First-principles data

According to PBEsol at r2SCAN's lattice, Ga on As's site next to N on As's site in zinc-blende GaAs (space group F-43m) (charge 0, Cs symmetry, local vibrational mode: the 3rd highest of 3) (remark: the ground state's spin is unsure; another spin is lower in r2SCAN) has a harmonic frequency calculated in the 64-atom host supercell with one k-point of 437 cm-1.